Simulation summary

1. Nb2CSn MAX phase (P63/mmc), P substituting for C, 1 in 8: DFT-r2SCAN energy of substitution 0.65 eV
2. GeSi2N4 (Pm, monoclinic), neutral Ge antisite on the Si site (Ge_Si) (site 1 of 4), relative to the pure elements, supercell of 28 atoms: DFT-PBE formation enthalpy 2.34 eV